First-principles data

Calculations on rhombohedral Ni5AuSn6 (R-3, rhombohedral) (under an applied pressure of 12 GPa) with LDA yield a DOS within ~0.4 eV of E_F of 0.423 states/eV per atom. Calculations on tetragonal SrCaLa4C2Sn2 (I4/mmm, tetragonal) with rev-vdW-DF2 yield a DOS within ~0.4 eV of E_F of 0.369 states/eV per atom.